First-principles data

formula & case & theory & remark & result \\
\hline
bare Mo(110) & reaction InCp → In* + C5H5* (InCp = (cyclopentadienyl)indium), 1.12 nm² cell & rev-vdW-DF2//r2SCAN+rVV10 & not checked against measurements & reaction energy with the products still adsorbed, referenced to the separated reactants -3.58 eV \\
reaction cymene* → cyclo[C(C(CH3)2)CHCHC(CH3)CHCH]* + H* on Ru(0001) & cymene: p-cymene & optB88-vdW//rev-vdW-DF2 & not checked against measurements & ΔE of reaction with adsorbates at infinite separation -0.58 eV \\